DFT results

According to PBE, TaWO4 (010) in Cmmm (3.6 Å film) (remark: doubtful) has a density of states within about 0.2 eV of the Fermi level of 0.479 states/eV per atom. At the PBE+D3(BJ) level, VSnSe4 in P2/m shows a density of states within about 0.2 eV of the Fermi level of 0.558 states/eV per atom, a spin polarisation near the Fermi level of 48.09 % and a largest spin moment on one atom of 0.931 μB. According to LDA, the (001) surface of orthorhombic TiNiSi in Pnma (13.9 Å film) has a density of states within about 0.2 eV of the Fermi level of 0.699 states/eV per atom. At the r2SCAN level, GeSiC (010) in C2/m (6.9 Å film) shows a density of states within about 0.2 eV of the Fermi level of 0.234 states/eV per atom.